{"formula": "WMo3", "sg": "Cmmm, orthorhombic", "xc": "PBEsol", "unit-cell parameter a [Å]": 3.138, "lattice parameter b [Å]": 4.437, "length of lattice vector c [Å]": 8.882, "D_calc [g/cm³]": 12.66, "nearest-neighbor distance averaged over all atoms [Å]": 2.714, "min. internuclear distance [Å]": 2.713}
{"formula": "InGaSb2", "sg": "P3m1", "case": "(11-20) surface, 4.5 Å film", "xc": "LDA", "CBM depth below vacuum [eV]": 3.77}
{"formula": "PdNi", "sg": "R-3m", "case": "(11-20) surface, 9.4 Å film", "xc": "PBEsol", "DOS within ~0.2 eV of E_F [states/eV per atom]": 1.734, "spin polarization near E_F [%]": -83.80, "maximum local spin moment [μB]": 0.916}
{"formula": "Ga4AlN3P2 (11-20)", "sg": "R3m, rhombohedral", "case": "film thickness 3.4 Å", "xc": "LDA", "calculated smallest direct gap [eV]": 2.350}
{"formula": "BiSbSTe2", "sg": "R3m, rhombohedral", "case": "free-standing 2D crystal, 2 monolayers", "xc": "PBE+D3(BJ)", "nearest-neighbor distance averaged over all atoms [Å]": 2.962, "thickness between the outermost atoms [Å]": 16.71, "average spacing between neighboring layers [Å]": 9.768}
{"formula": "WMoS3Se", "sg": "P3m1, trigonal", "case": "Nb_W defect, site fraction 1/4", "xc": "PBE", "remark": "doubtful: it includes the strain energy of another functional's geometry", "substitutional energy [eV]": -0.80}
{"formula": "Ba2MoWO8", "sg": "I-4, tetragonal", "xc": "r2SCAN", "remark": "doubtful: it includes the strain energy of another functional's geometry", "formation energy from the elements [eV per atom]": -2.82}
{"formula": "Mn2V2O7", "sg": "C2/m, monoclinic", "case": "neutral Vac_O defect (3-fold site), 33-atom supercell", "xc": "PBEsol", "net spin magnetic moment per cell [μB]": 32, "maximum local spin moment [μB]": 3.735}
{"formula": "La2Ni2In", "sg": "P4/mbm", "xc": "PBEsol", "DOS within ~0.2 eV of E_F [states/eV per atom]": 0.660}
{"formula": "KHg2 (110)", "sg": "Imma, orthorhombic", "case": "film thickness 6.7 Å", "xc": "PBE", "surface formation energy [J/m²]": 0.22}
{"formula": "HfTiN", "sg": "Pmn21", "xc": "PET-OMat-S (machine-learned potential)", "mean atomic volume [Å³ per atom]": 14.0}
{"formula": "NaInF4", "sg": "R-3m", "case": "(11-20) surface, 7.8 Å film", "xc": "PBE", "nearest-neighbor distance averaged over all atoms [Å]": 2.139, "extent of the slab's atomic coordinates along the surface normal [Å]": 6.214, "min. internuclear distance [Å]": 2.043}
{"formula": "Sn2PtSSe5", "sg": "Cm", "case": "sheet, 1 layer", "xc": "PBE", "remark": "doubtful", "ionization energy [eV]": 6.12}
{"formula": "ScZnAlO4 (11-20)", "sg": "R3m, rhombohedral", "case": "film thickness 8.0 Å", "xc": "PBE", "ionization energy [eV]": 5.83}
{"formula": "β-NaS", "sg": "P63/mmc, hexagonal", "case": "neutral S_i defect, (0001) biaxial strain ε = +1%, 32-atom cell, Na-rich limit", "xc": "PBE", "remark": "doubtful: it includes the strain energy of another functional's geometry", "formation energy E_f [eV]": 2.56}
{"formula": "CuPt", "sg": "P4/mmm", "case": "(110) surface, 3.9 Å film", "xc": "PBE", "DOS within ~0.2 eV of E_F [states/eV per atom]": 1.100}
{"formula": "Pb2Ge5Si5", "sg": "P3m1, trigonal", "case": "neutral V_Si defect (site 3 of 5), 36-atom supercell, referenced to the pure elements", "xc": "PBEsol", "formation energy E_f [eV]": 2.80}
{"formula": "InB2AlP4", "sg": "Amm2", "xc": "r2SCAN", "D_calc [g/cm³]": 3.537, "nearest-neighbor distance averaged over all atoms [Å]": 2.145, "unit-cell parameter a [Å]": 3.539, "lattice parameter b [Å]": 7.085, "length of lattice vector c [Å]": 21.52, "average distance between B and its 4 nearest neighbours [Å]": 2.072}
{"formula": "Li2TaNbO6", "sg": "R-3, rhombohedral", "xc": "WC", "remark": "doubtful: it includes the strain energy of another functional's geometry", "formation energy from the elements [eV per atom]": -2.67}
{"formula": "rock-salt TiN", "sg": "Fm-3m", "case": "neutral O interstitial, 32-atom cell", "xc": "PBEsol", "DOS within ~0.4 eV of E_F [states/eV per atom]": 0.424}
{"formula": "NaBiS2", "sg": "I41/amd", "xc": "r2SCAN", "unit-cell parameter a [Å]": 5.658, "length of lattice vector c [Å]": 11.66, "D_calc [g/cm³]": 5.270, "nearest-neighbor distance averaged over all atoms [Å]": 2.817, "average distance between S and its 6 nearest neighbours [Å]": 2.859}
{"formula": "SnGeSi4 (11-20)", "sg": "P3m1, trigonal", "case": "6.1 Å thick hydrogen-passivated film", "xc": "LDA", "remark": "doubtful: it includes the strain energy of another functional's geometry", "excess energy per unit surface area vs. the bulk and free H2 molecules [J/m²]": 0.113}
{"formula": "TiVSi4 (110)", "sg": "F222, orthorhombic", "case": "film thickness 8.1 Å", "xc": "PET-OMat-S (machine-learned potential)", "surface formation energy [J/m²]": 2.33}
{"formula": "CoCuAl3", "sg": "P3m1", "case": "(11-20) surface, 4.0 Å film", "xc": "PBEsol", "surface formation energy [J/m²]": 1.77}